Task: estimate the r2SCAN-D4//ωB97X-D3(BJ) result for the gas-phase silylation Ru(EtCp)(dmpd) + SiH4 → Ru(SiH3)(dmpd) + EtCpH (EtCpH: 1-ethylcyclopentadiene, dmpd: 2,4-dimethylpentadienyl) (remark: not checked against measurements; the saddle lies below the separated products; part of the path wasn't followed, so the barrier may be higher).
Answer: enthalpy of the singlet transition state relative to the separated reactants at 298 K 116.0 kJ mol⁻¹